## In2Se2S3 [C2/m, No. 12]
SevenNet-l3i5+D3(BJ) (machine-learned potential) results
remark: doubtful: the cell and its end members may not have kept one structure
mixing enthalpy with respect to C2/m In2Se5 and C2/m In2S5: -9.556 meV atom⁻¹

## In2Se3S2 [Cm, No. 8]
r²SCAN+D4 results
remark: doubtful: it includes the strain energy of another functional's geometry
mixing enthalpy with respect to C2/m In2Se5 and C2/m In2S5: 28.30 meV atom⁻¹